Relaxed structures from a DFT study of Zn on Al's site near the interface of amorphous Al2O3 on amorphous InGa3Zn2O8

They can include metastable forms and reference structures, such as a clean host or a free molecule. Learned potentials proposed many of the starting structures, and made any amorphous part.

A periodic cell (Al51Ga30In10O158Zn21, charge -1), relaxed in r2SCAN:
270
Lattice="11 0 0 0 11 0 0 0 25.3497" pbc="T T T"
Ga 8.373 3.905 0.236
O 7.878 9.372 0.204
O 0.294 9.903 0.28
In 2.516 3.891 0.431
Zn 7.575 0.325 0.724
Zn 3.605 0.669 0.696
O 5.61 7.192 0.669
Ga 9.592 9.085 0.921
Ga 5.546 5.239 0.966
Ga 3.451 7.344 0.997
O 3.689 5.468 1.123
O 8.949 5.475 1.135
O 5.79 3.19 1.213
O 1.53 7.724 1.179
In 10.994 6.189 1.268
O 8.981 2.825 1.62
O 2.993 2.285 1.683
Zn 10.927 2.86 1.706
O 3.29 10.08 1.719
O 0.345 0.976 1.771
Zn 1.431 9.707 1.915
O 8.977 10.545 2.132
O 6.273 0.34 2.181
O 0.79 4.45 2.329
O 9.859 7.79 2.312
Ga 6.03 2.083 2.625
O 5.984 5.516 2.801
Zn 8.291 6.381 2.771
O 3.925 7.797 2.779
O 7.243 7.985 3.085
Ga 10.27 0.369 3.181
Zn 8.711 3.626 3.319
Ga 5.607 7.289 3.376
Ga 2.814 2 3.468
Ga 3.825 9.839 3.453
In 7.276 9.998 3.482
O 0.366 9.822 3.604
O 0.918 6.704 3.849
O 7.267 2.422 3.949
O 4.64 2.516 3.872
Zn 4.758 4.556 3.904
Ga 10.682 8.067 3.961
O 2.825 0.322 4.113
Ga 1.257 4.791 4.092
O 9.987 1.868 4.283
O 8.691 5.218 4.306
Zn 2.759 7.129 4.339
O 5.401 9.738 4.383
O 1.751 2.934 4.588
O 3.092 5.209 4.655
O 8.666 10.674 4.917
O 2.931 8.911 5.026
Ga 8.282 1.498 5.233
O 5.136 7.218 5.187
Zn 1.583 10.353 5.171
Ga 5.473 2.423 5.584
O 5.888 4.239 5.609
O 9.926 7.961 5.59
O 0.49 4.673 5.825
Zn 10.672 2.88 5.921
Ga 4.591 8.857 5.994
O 6.63 1.11 6.141
In 7.784 4.978 6.228
Zn 4.769 5.821 6.396
O 8.727 2.841 6.509
In 2.39 3.816 6.57
Zn 10.708 6.33 6.566
O 4.031 2.435 6.743
In 9.112 9.565 6.71
O 0.466 10.263 6.676
O 4.49 10.46 6.985
O 7.059 9.162 7.175
O 1.362 7.07 7.294
O 0.924 2.412 7.476
O 9.186 5.697 7.493
Ga 6.259 10.787 7.47
O 6.284 6.006 7.633
O 3.598 5.085 7.723
O 4.167 8.064 7.796
Ga 0.835 8.707 7.766
Zn 1.372 0.495 7.924
O 8.861 0.224 8.133
O 10.09 8.71 8.418
Ga 4.417 1.943 8.467
In 8.019 2.197 8.496
Zn 2.833 6.693 8.633
O 6.102 1.204 8.722
Ga 3.8 9.821 8.688
In 6.139 7.829 8.757
O 3.148 0.755 8.936
O 1.958 9.616 8.851
Ga 5.443 4.844 8.957
O 7.113 4 9.068
Ga 0.368 2.746 9.273
Zn 8.767 5.098 9.264
O 9.625 3.205 9.513
O 5.502 9.768 9.524
O 4.476 3.33 9.659
O 1.594 4.045 9.746
O 0.269 0.877 9.753
Ga 9.436 7.929 9.925
Ga 9.58 10.992 9.863
O 4.849 6.316 9.953
O 7.702 7.4 10.008
O 9.922 6.237 10.435
O 1.872 7.038 10.373
Zn 2.078 0.229 10.559
Zn 6.198 0.268 10.618
O 8.156 1.028 10.586
Ga 3.043 3.437 10.809
O 9.78 9.493 10.975
In 0.698 5.469 11.116
O 3.072 9.804 11.286
O 2.301 1.927 11.492
In 9.082 2.612 11.685
Ga 2.151 8.299 11.723
Zn 7.865 6.33 11.752
Ga 4.489 6.388 11.773
O 10.905 3.621 11.923
O 3.553 4.715 12.018
O 5.217 0.88 12.154
O 8.142 4.461 12.167
O 6.102 6.912 12.464
O 10.257 1.164 12.835
O 3.381 7.435 12.769
Ga 9.887 9.108 12.839
Ga 1.073 1.572 12.855
O 0.634 8.332 12.904
O 8.519 7.861 12.965
Zn 3.87 10.561 12.955
O 0.681 5.666 13.234
Ga 6.122 1.811 13.423
O 1.859 0.071 13.476
O 7.982 2.115 13.65
Al 0.037 4.103 13.635
Ga 6.779 8.248 13.593
O 5.951 3.631 13.675
Zn 4.115 4.213 13.765
O 6.548 10.039 13.835
Al 7.777 4.066 13.858
O 1.266 2.929 14.055
Al 0.805 7.085 14.217
O 9.725 10.044 14.422
Ga 9.415 0.96 14.594
O 9.555 4.062 14.587
O 3.598 9.653 14.694
O 7.517 5.563 14.848
Zn 3.803 7.742 14.805
O 4.258 5.721 15.028
Al 2.131 10.528 15.134
O 5.502 1.367 15.16
O 10.374 7.288 15.207
O 5.997 7.63 15.187
O 2.061 6.815 15.351
Al 6.403 10.826 15.387
O 3.297 3.462 15.506
Al 5.892 5.846 15.671
Al 8.853 6.476 15.698
Al 1.488 2.58 15.815
O 8.04 0.374 15.923
O 10.553 1.922 15.889
Al 2.636 5.204 15.867
Al 10.05 8.982 15.875
O 2.307 1.034 16.018
O 0.779 9.632 15.993
Al 4.817 2.742 16.157
O 0.874 4.3 16.175
O 8.418 8.197 16.178
Al 9.901 3.593 16.388
O 5.857 4.151 16.519
O 5.808 9.792 16.66
Al 6.738 8.225 16.771
O 8.172 2.893 16.961
O 9.088 5.206 16.952
O 4.202 7.697 17.225
O 6.783 6.372 17.25
Al 7.399 4.451 17.362
Al 8.059 1.224 17.481
O 2.961 10.239 17.503
O 2.752 5.293 17.632
Al 4.401 9.352 17.612
O 4.416 1.96 17.657
Al 1.236 9.622 17.724
O 1.647 2.547 17.824
Al 2.776 1.061 17.86
O 10.333 9.118 18.125
O 10.405 3.479 18.235
Al 1.259 4.362 18.176
Al 2.947 6.949 18.158
O 1.537 7.989 18.285
O 6.666 0.62 18.413
O 9.492 0.838 18.457
Al 0.047 1.823 18.538
O 6.984 8.541 18.543
O 1.007 0.195 18.585
O 0.239 5.77 18.572
Al 9.6 5.066 18.959
Al 7.381 6.82 18.967
Al 10.871 7.461 18.972
O 7.62 4.773 19.112
Al 5.25 1.555 19.193
O 9.118 6.869 19.156
Al 9.64 10.289 19.324
O 4.755 9.405 19.437
Al 6.56 10.029 19.544
O 3.503 0.935 19.643
O 3.563 6.815 19.809
O 1.951 4.286 20.053
O 6.085 6.445 20.143
O 6.079 2.877 20.157
O 0.575 1.886 20.267
O 8.173 10.23 20.268
Al 1.133 0.155 20.465
Al 6.268 4.678 20.518
Al 4.987 7.817 20.559
O 2.263 9.76 20.606
O 5.753 0.422 20.657
O 9.919 4.7 20.689
O 0.328 7.486 20.698
Al 3.922 10.527 20.701
Al 3.044 5.475 20.812
O 10.612 10.288 20.77
Al 1.409 3.056 21.212
O 6.354 8.831 21.28
O 4.479 4.579 21.373
Al 6.678 1.783 21.499
Al 0.191 5.817 21.546
Al 1.861 8.159 21.523
O 3.766 8.271 21.851
Al 7.763 9.641 21.883
O 8.359 2.347 21.966
O 7.301 4.863 22.035
O 1.958 6.268 21.962
Al 8.985 4.199 22.129
O 2.785 2.452 22.235
O 1.124 0.402 22.282
O 0.548 3.987 22.413
O 4.013 10.958 22.518
Al 10.759 10.183 22.582
Al 4.231 3.381 22.653
O 9.209 9.059 22.719
O 7.214 0.137 22.846
O 9.917 6.019 22.791
O 5.719 2.436 22.858
O 0.94 8.83 23.039
Al 2.575 0.849 23.06
O 5.122 6.417 23.345
Al 6.675 5.752 23.435
Al 8.576 1.42 23.483
Al 9.363 7.468 23.542
Al 4.306 7.917 23.467
Al 5.483 10.838 23.532
O 10.051 0.491 23.884
O 9.334 3.726 23.937
O 7.673 7.121 23.993
O 5.534 9.137 24.046
Al 0.101 3.982 24.077
O 4.11 3.481 24.419
O 2.993 8.036 24.629
O 2.166 0.577 24.717
Al 5.764 2.598 24.782
O 6.699 4.587 24.83
Al 1.15 8.395 24.784
O 5.192 0.859 24.933
O 7.593 1.926 24.882
O 0.974 5.178 25.014
O 10.357 7.711 24.989
Al 6.679 8.195 25.04
O 0.569 2.609 25.1
Al 0.453 0.76 25.246

A periodic cell (Al51Ga30In10O158Zn21, charge -1), relaxed in HSE06:
270
Lattice="11 0 0 0 11 0 0 0 25.3497" pbc="T T T"
Ga 8.379 3.911 0.218
O 7.869 9.354 0.226
O 0.286 9.897 0.272
In 2.541 3.891 0.385
Zn 7.522 0.296 0.685
Zn 3.611 0.684 0.671
O 5.65 7.183 0.757
Ga 5.554 5.238 0.942
Ga 9.586 9.083 0.917
Ga 3.417 7.316 0.999
O 3.694 5.456 1.121
O 5.792 3.183 1.196
O 8.938 5.469 1.155
In 10.963 6.183 1.234
O 1.502 7.709 1.19
O 8.993 2.842 1.602
Zn 10.941 2.88 1.65
O 0.348 0.991 1.73
O 2.974 2.31 1.667
O 3.279 10.135 1.751
Zn 1.438 9.7 1.884
O 8.973 10.537 2.137
O 6.277 0.349 2.187
O 0.724 4.487 2.347
O 9.859 7.792 2.314
Ga 6.04 2.092 2.609
O 5.98 5.501 2.789
Zn 8.293 6.408 2.771
O 3.91 7.816 2.751
Ga 10.28 0.389 3.117
O 7.238 7.992 3.128
Zn 8.687 3.662 3.275
Ga 5.596 7.283 3.292
Ga 2.812 2.023 3.447
Ga 3.831 9.893 3.463
In 7.274 10.001 3.464
O 0.36 9.84 3.577
O 4.643 2.534 3.848
O 7.269 2.442 3.935
Zn 4.745 4.569 3.883
O 0.931 6.739 3.9
Ga 10.689 8.088 3.945
O 2.839 0.369 4.138
Ga 1.245 4.829 4.077
O 9.992 1.827 4.278
O 8.683 5.228 4.303
Zn 2.786 7.148 4.312
O 5.402 9.776 4.387
O 1.749 2.962 4.563
O 3.086 5.214 4.653
O 8.591 10.672 4.947
O 2.934 8.94 5.005
O 5.097 7.231 5.124
Zn 1.567 10.353 5.117
Ga 8.287 1.51 5.205
Ga 5.464 2.455 5.554
O 5.884 4.26 5.602
O 9.946 8.005 5.586
O 0.497 4.687 5.812
Zn 10.678 2.898 5.865
Ga 4.59 8.861 5.958
O 6.626 1.167 6.129
In 7.779 4.977 6.197
Zn 4.779 5.857 6.374
O 8.736 2.845 6.488
In 2.408 3.843 6.511
Zn 10.701 6.343 6.534
O 4.032 2.452 6.725
In 9.078 9.564 6.69
O 0.489 10.293 6.659
O 4.502 10.456 6.974
O 7.047 9.179 7.208
O 1.32 7.094 7.325
O 0.932 2.455 7.44
Ga 6.268 10.82 7.385
O 9.167 5.71 7.452
O 6.279 6.027 7.617
O 3.596 5.095 7.698
Ga 0.814 8.747 7.742
Zn 1.418 0.556 7.804
O 4.172 8.065 7.763
O 8.832 0.241 8.099
Ga 4.417 1.933 8.438
O 10.074 8.772 8.416
In 8.01 2.205 8.464
Zn 2.809 6.704 8.609
Ga 3.809 9.813 8.65
O 6.095 1.171 8.702
In 6.123 7.835 8.758
O 1.972 9.604 8.829
O 3.125 0.763 8.882
Ga 5.412 4.841 8.9
O 7.083 3.987 9.005
Ga 0.34 2.758 9.209
Zn 8.731 5.109 9.212
O 9.609 3.215 9.502
O 4.459 3.32 9.625
O 5.43 9.719 9.601
O 0.225 0.897 9.689
O 1.589 3.979 9.798
Ga 9.562 10.972 9.807
O 4.848 6.299 9.926
Ga 9.432 7.922 9.896
O 7.706 7.378 9.975
Zn 1.927 0.169 10.397
O 9.925 6.227 10.384
O 1.855 6.996 10.387
Zn 6.235 0.244 10.577
O 8.176 1.021 10.57
Ga 3.061 3.384 10.819
O 9.784 9.49 10.946
In 0.661 5.429 11.096
O 2.914 9.841 11.292
O 2.412 1.812 11.528
In 9.111 2.585 11.678
Ga 4.521 6.341 11.734
Ga 2.116 8.274 11.712
Zn 7.878 6.323 11.754
O 10.963 3.532 11.938
O 3.595 4.667 12.021
O 5.282 0.978 12.102
O 8.212 4.45 12.165
O 6.11 6.894 12.451
Zn 3.68 0.036 12.619
O 3.423 7.446 12.677
O 10.312 1.129 12.833
Ga 1.094 1.597 12.85
Ga 9.875 9.11 12.81
O 8.512 7.876 12.924
O 0.622 8.32 12.922
O 0.56 5.657 13.189
Ga 6.18 1.84 13.426
O 1.955 0.112 13.544
O 8.031 2.095 13.617
Al 0.043 4.066 13.647
Ga 6.783 8.252 13.578
O 6.011 3.65 13.664
Zn 4.154 4.179 13.784
O 6.592 10.055 13.796
Al 7.831 4.078 13.858
O 1.302 2.921 14.079
Al 0.702 7.04 14.213
O 9.742 10.047 14.386
Ga 9.468 0.971 14.592
O 9.573 4.003 14.594
Zn 3.736 7.582 14.609
O 7.545 5.575 14.837
O 4.27 5.686 15.031
O 5.553 1.376 15.146
O 5.976 7.625 15.149
O 3.439 9.474 15.073
O 2.024 6.718 15.24
O 10.315 7.298 15.241
Al 2.027 10.528 15.19
Al 6.516 10.855 15.34
O 3.325 3.439 15.527
Al 5.912 5.838 15.657
Al 8.779 6.522 15.793
O 8.12 0.386 15.917
O 10.589 1.911 15.891
Al 1.514 2.564 15.863
Al 2.635 5.18 15.894
Al 9.997 9.003 15.854
O 2.32 1.005 16.069
O 0.693 9.677 16.064
Al 4.842 2.727 16.191
O 0.901 4.283 16.196
O 8.36 8.264 16.176
Al 9.931 3.586 16.407
O 5.884 4.146 16.515
O 5.807 9.839 16.551
Al 4.131 9.361 16.696
Al 6.636 8.239 16.782
O 9.107 5.191 16.949
O 8.198 2.887 16.953
O 6.842 6.378 17.201
O 4.285 7.714 17.183
Al 7.425 4.438 17.364
Al 8.102 1.229 17.484
O 2.767 5.349 17.642
O 2.97 10.205 17.627
O 4.42 1.952 17.678
Al 1.219 9.617 17.804
Al 2.788 1.028 17.931
O 1.663 2.544 17.85
O 10.407 3.46 18.245
Al 1.302 4.37 18.216
Al 3.046 7.016 18.187
O 1.553 7.955 18.247
O 10.359 9.112 18.227
O 6.673 0.643 18.35
O 9.489 0.813 18.505
O 6.978 8.557 18.504
O 1.019 0.211 18.628
Al 0.055 1.819 18.581
O 0.244 5.742 18.61
Al 7.391 6.854 18.949
Al 9.599 5.06 18.97
Al 10.893 7.445 18.979
O 7.635 4.778 19.098
O 9.128 6.864 19.121
Al 5.258 1.564 19.217
Al 6.51 10.091 19.389
Al 9.584 10.252 19.382
O 3.537 0.929 19.682
O 4.876 9.376 19.717
O 3.592 6.83 19.839
O 6.066 2.937 20.136
O 1.993 4.272 20.052
O 6.098 6.459 20.106
O 0.582 1.891 20.301
O 8.079 10.079 20.259
Al 1.096 0.149 20.506
Al 6.275 4.719 20.512
O 5.865 0.496 20.643
O 2.219 9.744 20.619
O 9.903 4.702 20.701
O 0.322 7.492 20.703
Al 5.039 7.842 20.671
Al 3.889 10.473 20.693
Al 3.05 5.495 20.817
O 10.545 10.344 20.821
Al 1.433 3.064 21.222
O 4.486 4.618 21.404
Al 6.683 1.86 21.473
Al 0.175 5.822 21.539
Al 1.857 8.141 21.547
O 6.371 8.558 21.694
O 3.71 8.22 21.92
Al 7.723 9.564 21.914
O 8.356 2.349 21.989
O 7.295 4.884 22.04
O 1.93 6.247 21.952
O 2.798 2.45 22.244
Al 8.98 4.224 22.152
O 1.128 0.383 22.309
O 0.552 3.993 22.402
O 4.036 10.945 22.495
Al 4.241 3.391 22.648
Al 10.743 10.169 22.612
O 9.213 9.051 22.741
O 9.91 6.029 22.784
O 7.227 0.076 22.895
O 5.734 2.463 22.85
Al 2.598 0.833 23.047
O 0.925 8.815 23.053
Al 6.67 5.77 23.445
Al 8.536 1.346 23.464
O 5.105 6.405 23.496
Al 9.35 7.466 23.548
Al 4.31 7.923 23.51
Al 5.493 10.802 23.527
O 10.045 0.481 23.886
O 9.345 3.781 23.946
Al 0.107 3.983 24.061
O 7.684 7.099 24.05
O 5.462 9.154 24.188
O 4.122 3.479 24.41
O 2.175 0.572 24.703
O 2.972 8.021 24.66
Al 5.784 2.599 24.76
O 6.707 4.576 24.828
Al 1.137 8.383 24.787
O 5.202 0.866 24.908
O 7.604 1.917 24.87
O 0.982 5.158 25.021
O 10.351 7.701 24.997
O 0.581 2.607 25.067
Al 6.664 8.177 25.062
Al 0.458 0.759 25.21

A periodic cell (Al51Ga30In10O158Zn21, net moment 1 μB), relaxed in HSE06:
270
Lattice="11 0 0 0 11 0 0 0 25.3497" pbc="T T T"
Ga 8.37 3.921 0.219
O 7.866 9.366 0.22
O 0.278 9.9 0.27
In 2.533 3.899 0.394
Zn 7.531 0.308 0.692
Zn 3.599 0.689 0.671
O 5.624 7.192 0.727
Ga 5.545 5.244 0.941
Ga 9.581 9.087 0.92
Ga 3.42 7.325 0.993
O 3.687 5.463 1.125
O 5.787 3.19 1.195
O 8.934 5.478 1.151
In 10.961 6.188 1.236
O 1.5 7.713 1.185
O 8.984 2.848 1.6
O 0.344 0.993 1.73
O 2.968 2.313 1.668
Zn 10.933 2.881 1.655
O 3.275 10.139 1.749
Zn 1.435 9.7 1.882
O 8.971 10.542 2.137
O 6.277 0.356 2.186
O 0.723 4.489 2.346
O 9.858 7.797 2.317
Ga 6.039 2.099 2.606
O 3.913 7.825 2.748
O 5.983 5.515 2.782
Zn 8.289 6.42 2.764
Ga 10.28 0.389 3.118
O 7.233 8.007 3.106
Zn 8.676 3.679 3.267
Ga 5.596 7.294 3.295
Ga 2.813 2.026 3.447
Ga 3.833 9.9 3.461
In 7.272 10.011 3.466
O 0.359 9.843 3.579
O 4.643 2.544 3.844
O 7.268 2.452 3.937
Zn 4.749 4.578 3.875
O 0.932 6.743 3.901
Ga 10.69 8.09 3.949
O 2.842 0.373 4.142
Ga 1.247 4.835 4.075
O 9.997 1.832 4.274
O 8.689 5.242 4.297
Zn 2.788 7.153 4.299
O 5.402 9.787 4.391
O 1.749 2.967 4.564
O 3.091 5.22 4.653
O 8.595 10.681 4.948
O 2.934 8.941 5.005
O 5.108 7.241 5.124
Zn 1.567 10.352 5.111
Ga 8.298 1.523 5.201
Ga 5.478 2.468 5.542
O 5.894 4.272 5.596
O 9.972 8.017 5.604
Zn 10.697 2.902 5.847
O 0.511 4.695 5.816
Ga 4.587 8.867 5.953
O 6.639 1.184 6.13
In 7.794 4.987 6.189
Zn 4.791 5.864 6.367
O 8.75 2.858 6.487
In 2.426 3.851 6.5
Zn 10.718 6.346 6.54
O 4.045 2.454 6.717
In 9.101 9.581 6.691
O 0.513 10.297 6.673
O 4.517 10.46 6.98
O 7.074 9.188 7.218
O 0.946 2.454 7.429
O 1.316 7.094 7.375
Ga 6.287 10.826 7.364
O 9.176 5.726 7.455
O 6.297 6.029 7.61
O 3.614 5.097 7.699
Zn 1.461 0.567 7.784
O 4.187 8.066 7.755
Ga 0.826 8.758 7.762
O 8.85 0.257 8.093
Ga 4.437 1.924 8.423
In 8.02 2.209 8.457
O 10.088 8.821 8.456
Zn 2.83 6.708 8.617
O 6.111 1.159 8.702
In 6.15 7.839 8.74
Ga 3.832 9.805 8.651
O 3.136 0.767 8.886
Ga 5.423 4.843 8.88
O 1.998 9.593 8.853
O 7.094 3.989 9.015
Ga 0.341 2.747 9.184
Zn 8.744 5.111 9.204
O 9.62 3.214 9.518
O 4.475 3.316 9.61
O 5.435 9.698 9.623
O 0.233 0.896 9.702
O 1.575 3.977 9.794
Ga 9.579 10.947 9.795
O 4.854 6.313 9.9
Ga 9.447 7.918 9.907
O 7.721 7.366 9.979
Zn 1.926 0.148 10.386
O 9.941 6.222 10.404
O 1.897 6.98 10.438
Zn 6.261 0.227 10.563
O 8.197 1.001 10.577
Ga 3.06 3.379 10.77
O 9.779 9.478 10.978
In 0.678 5.423 11.119
O 2.914 9.843 11.32
O 2.444 1.819 11.535
In 9.147 2.564 11.662
Zn 7.909 6.295 11.734
Ga 4.523 6.373 11.693
Ga 2.134 8.275 11.747
O 0.005 3.512 11.981
O 3.581 4.691 11.965
O 5.317 0.968 12.103
O 8.256 4.425 12.172
O 6.127 6.834 12.449
Zn 3.679 0.082 12.594
O 3.46 7.448 12.715
Ga 1.106 1.627 12.839
Ga 9.872 9.09 12.834
O 10.33 1.119 12.853
O 8.537 7.817 12.962
O 0.635 8.326 12.953
O 0.552 5.662 13.232
Ga 6.221 1.811 13.421
O 1.969 0.147 13.547
O 8.058 2.073 13.633
Zn 4.214 4.151 13.64
Ga 6.795 8.186 13.576
O 6.051 3.627 13.677
Al 0.052 4.066 13.681
O 6.609 9.983 13.806
Al 7.86 4.066 13.854
O 1.302 2.908 14.136
Al 0.714 7.062 14.238
O 9.726 10.018 14.418
Ga 9.449 0.927 14.574
O 9.576 3.996 14.629
Zn 3.781 7.635 14.633
O 7.56 5.576 14.823
O 5.586 1.339 15.14
O 4.264 5.554 15.075
O 5.865 7.54 15.125
O 3.452 9.51 15.087
O 2.09 6.734 15.216
Al 2.049 10.57 15.188
O 10.361 7.305 15.323
Al 6.535 10.803 15.335
O 3.495 3.543 15.412
Al 5.956 5.776 15.674
Al 8.807 6.51 15.772
O 8.121 0.361 15.93
O 10.539 1.899 15.922
Al 1.308 2.49 15.908
Al 2.548 5.171 15.909
Al 9.987 9.012 15.939
O 2.353 1.085 16.047
O 8.303 8.222 16.129
O 0.707 9.729 16.053
Al 4.924 2.693 16.171
O 0.93 4.274 16.186
Al 9.838 3.565 16.44
O 5.925 4.12 16.514
O 5.807 9.796 16.538
Al 4.122 9.382 16.719
Al 6.596 8.191 16.795
O 8.168 2.868 16.986
O 9.075 5.185 16.956
O 6.794 6.355 17.222
O 4.245 7.72 17.168
Al 7.418 4.431 17.417
Al 8.074 1.202 17.496
O 2.751 5.347 17.64
O 2.954 10.256 17.606
O 4.415 1.989 17.665
Al 1.218 9.645 17.784
Al 2.792 1.068 17.936
O 1.619 2.539 17.855
O 10.307 9.116 18.128
O 10.384 3.463 18.246
Al 3.02 7.02 18.188
O 1.531 7.977 18.226
O 6.636 0.623 18.337
Al 1.295 4.367 18.251
O 9.465 0.816 18.513
O 6.959 8.538 18.506
O 0.985 0.214 18.63
Al 0.016 1.818 18.621
O 0.231 5.746 18.58
Al 9.592 5.071 18.988
Al 7.376 6.847 18.976
Al 10.883 7.446 18.96
O 7.637 4.789 19.13
O 9.12 6.874 19.114
Al 5.252 1.568 19.216
Al 6.487 10.071 19.405
Al 9.574 10.243 19.362
O 3.529 0.948 19.665
O 4.836 9.374 19.68
O 3.566 6.829 19.832
O 6.07 2.928 20.135
O 1.975 4.271 20.052
O 6.07 6.45 20.114
O 8.074 10.091 20.239
O 0.565 1.892 20.317
Al 1.084 0.143 20.508
Al 6.247 4.712 20.542
O 5.838 0.484 20.634
O 2.217 9.754 20.605
O 9.908 4.709 20.704
O 0.322 7.494 20.678
Al 5.016 7.848 20.659
Al 3.888 10.487 20.686
Al 3.037 5.497 20.825
O 10.543 10.314 20.798
Al 1.416 3.067 21.238
O 4.467 4.603 21.396
Al 6.678 1.839 21.483
Al 1.849 8.151 21.543
Al 0.167 5.835 21.554
O 6.362 8.596 21.628
O 3.7 8.23 21.909
Al 7.716 9.584 21.901
O 8.351 2.359 21.982
O 7.285 4.889 22.046
O 1.919 6.256 21.953
O 2.781 2.447 22.246
Al 8.97 4.232 22.156
O 1.111 0.376 22.303
O 0.545 4.009 22.41
O 4.022 10.953 22.487
Al 10.727 10.167 22.61
Al 4.226 3.385 22.655
O 9.197 9.06 22.733
O 5.721 2.461 22.846
O 9.888 6.044 22.777
O 7.212 0.104 22.865
Al 2.58 0.829 23.047
O 0.911 8.813 23.044
Al 6.658 5.778 23.449
Al 8.536 1.367 23.464
O 5.091 6.408 23.45
Al 4.299 7.926 23.503
Al 5.48 10.816 23.522
Al 9.334 7.477 23.552
O 10.035 0.484 23.88
O 9.337 3.782 23.944
O 7.666 7.114 24.042
Al 0.1 3.982 24.07
O 5.465 9.159 24.157
O 4.113 3.483 24.413
O 2.163 0.568 24.701
O 2.965 8.03 24.652
Al 5.774 2.6 24.764
O 6.699 4.588 24.828
Al 1.129 8.387 24.784
O 5.189 0.87 24.905
O 7.593 1.922 24.867
O 0.974 5.161 25.022
O 10.342 7.707 24.995
O 0.571 2.605 25.069
Al 6.656 8.194 25.06
Al 0.449 0.759 25.214
